Computed values

HSE12s predicts that Ba2CaLaTe4 (P2/m) has a bulk modulus of 39 GPa.
PBEsol gives Pt3Ni4 (R-3m) a bulk modulus of 248 GPa.
PET-OMat-S (machine-learned potential) gives SnSi2Ge3 (Pm) a bulk modulus of 60 GPa.
PBEsol gives LuGaC (P2_1/m) a bulk modulus of 116 GPa.
PET-OMAD-S (machine-learned potential) predicts that In2Al2GaP4As (Imm2) has a bulk modulus of 71 GPa.
SevenNet-0 (machine-learned potential) predicts that Cu3AgBi2O6 (P21/c) has a bulk modulus of 104 GPa.
PBEsol gives Mg5TiIr6 (Immm) a bulk modulus of 169 GPa.
PET-MAD-S 1.6 (machine-learned potential) gives ordered Rb0.5K0.5C (Pnma) a bulk modulus of 21 GPa.
PBEsol gives Hf3Rh2Co (P4/mmm) a bulk modulus of 188 GPa.
PET-OMat-S (machine-learned potential) gives TiTa6W5 (Immm) a bulk modulus of 218 GPa.
MACE-MPA-0 (machine-learned potential) predicts that PdPt2NiGe2 (P3m1) has a bulk modulus of 144 GPa.
PET-OMAD-S (machine-learned potential) gives NaHClBr (Cm) a bulk modulus of 13 GPa.